Crystal; Space group; Theory; Cell volume per atom [A^3/atom]
SbSe; Imm2; r²SCAN+rVV10; 29.4